wurtzite zinc selenide, under biaxial strain of +0.75% in the (0001) plane; DFT-LDA; hole mass (harmonic mean over directions) 0.240 m_e; vs measured: unstrained ZnSe (zincblende, F-43m): hole mass 0.6 m_e
B3 N4 Sb1 (Pmm2, No. 25); GFN1-xTB (tight binding); volume 13.4 Å³/atom
BaFe2HfO6 (R3); GGA-PBE; lattice constant a 5.495 Å; lattice constant c 14.56 Å; density 6.850 g/cm³; mean distance to the nearest neighbour 2.034 Å; shortest distance from O to its first shell of neighbours 1.925 Å; longest distance from O to its first shell of neighbours 2.267 Å
lead selenide, two-dimensional crystal, using the SnSe cell parameters; HSE; electron affinity 2.83 eV